Computed values

formula  space group  case  theory  result
monoclinic TaNbO5  No. 10  -  HSE06@PBE  theoretical energy band gap 3.55 eV
orthorhombic FeTe  No. 63  in the unit cell of VTe  GGA-PBEsol  ⟨d_NN⟩ 2.748 Å; mean Fe-site bond distance (CN = 8) 2.764 Å